Within r²SCAN on r²SCAN+rVV10 geometries, a surface Mg atom (bonded to 5 O, and to O of the adsorbate; 0.1 Å above the adsorbate-free surface's top heavy atom; one of 2 alike) beside intact adsorbed acetylacetone (enol) on clean MgO(100) (surface concentration Γ = 0.71 nm⁻²) (remark: at best metastable, as a reacted form is lower) is found to have a Bader charge of Mg (ground state) of 1.69 e and a Bader charge of Mg (with the core hole, counting its charge) of 2.29 e.